Simulation summary

zircon (ZrSiO₄), tin incorporated on the silicon sublattice (Sn_{Si}) by DFT-r2SCAN (remark: this charge state isn't settled) → distance between Sn and its nearest neighbor O in the +4 charge state 1.90 Å, Sn dopant offset from the lattice site at q = +4 1.72 Å, distance between Sn and its nearest neighbor O in the +3 charge state 1.89 Å, Sn dopant offset from the lattice site at q = +3 1.44 Å, distance between Sn and its nearest neighbor O in the 0 charge state 1.89 Å, Sn dopant offset from the lattice site at q = 0 0.01 Å